Simulation summary

compound & symmetry & case & functional & result \\
\hline
tetragonal Ru$_2$Ni & I4/mmm & - & HISS & N(E) within ~0.2 eV of E$_F$ 0.799 states/eV per atom; average Fermi velocity 5.082 10⁵ m/s; G$_H$ 144.2 GPa; VRH Young's modulus 371.9 GPa; second-order elastic constant C$_{11}$ 477.5 GPa; second-order elastic constant C$_{12}$ 194.5 GPa \\
cubic Hf$_2$IrRh & Fm-3m & with the lattice vectors of Y$_2$IrRh & r²SCAN+D3(BJ)-ATM & N(E) within ~0.2 eV of E$_F$ 0.864 states/eV per atom; average Fermi velocity 4.562 10⁵ m/s \\
rhombohedral V$_2$CGe & R-3m & - & r²SCAN+SOC & N(E) within ~0.2 eV of E$_F$ 0.905 states/eV per atom; average Fermi velocity 3.391 10⁵ m/s \\
rhombohedral Lu$_2$N & R-3m & - & HISS & N(E) within ~0.2 eV of E$_F$ 0.614 states/eV per atom \\
tetragonal Mo$_4$C & I4$_1$/amd & - & LAK & N(E) within ~0.2 eV of E$_F$ 0.669 states/eV per atom \\
tetragonal ZrTiCu & P4/nmm & - & vdW-DF2 & N(E) within ~0.2 eV of E$_F$ 0.784 states/eV per atom \\
tetragonal CaTiNbIr$_2$ & I-4m2 & - & vdW-DF-C09 & N(E) within ~0.2 eV of E$_F$ 0.605 states/eV per atom \\
Ba3Si5 & P-62m & - & WC & N(E) within ~0.2 eV of E$_F$ 0.363 states/eV per atom \\
tetragonal YAg$_2$Zn$_2$ & I4/mmm & (110) biaxial strain, ε = -2.4% & r²SCAN & N(E) within ~0.2 eV of E$_F$ 0.499 states/eV per atom; E(ε) − E(0) 11.32 meV per atom; mean in-plane stress (negative in compression) -4.071 GPa \\
Zr2N2Te & P63/mmc & at 15 GPa & AM05 & N(E) within ~0.2 eV of E$_F$ 0.092 states/eV per atom \\
trigonal Co$_2$AlGe$_2$ & P-3m1 & (0001) biaxial strain, ε = +2% & vdW-DF2 & N(E) within ~0.2 eV of E$_F$ 0.404 states/eV per atom; E(ε) − E(0) 5.148 meV per atom; mean in-plane stress (negative in compression) 2.822 GPa \\
tetragonal ZnTiTa & P4/nmm & - & HSE12s & N(E) within ~0.2 eV of E$_F$ 0.512 states/eV per atom \\
tetragonal ZrCuAg$_2$ & I-4m2 & - & HSE & N(E) within ~0.2 eV of E$_F$ 0.691 states/eV per atom; average Fermi velocity 4.657 10⁵ m/s \\
InAlSb2 & P2/m & - & mBEEF & N(E) within ~0.2 eV of E$_F$ 0.489 states/eV per atom; average Fermi velocity 8.300 10⁵ m/s \\
TaCu2Zn3 & P4/mmm & - & WC & N(E) within ~0.2 eV of E$_F$ 0.374 states/eV per atom \\
Nb2ZnCl6 & C2/m & - & HSE06+D3(BJ) & N(E) within ~0.2 eV of E$_F$ 0.246 states/eV per atom; G$_H$ 22.82 GPa; VRH Young's modulus 57.76 GPa; Hill-averaged Poisson ratio 0.265 \\